* bare TiN(100), surface Ti atom (bonded to 5 N, and to Cl of the adsorbate; level with the adsorbate-free surface's top heavy atom; one of 2 alike) beside the adsorbed product of the step MoO2Cl2 → MoO2Cl* + Cl*, coverage 0.86 per nm²: r2SCAN on r2SCAN+rVV10 geometries (remark: the product may have lower forms) net Bader charge of the titanium atom in the ground state 1.85 e, Bader charge on core-ionised Ti, counting the hole's positive charge 1.47 e, highest minus lowest initial-state Ti 2p3/2 core-level shift (CLS) among like atoms 0.24 eV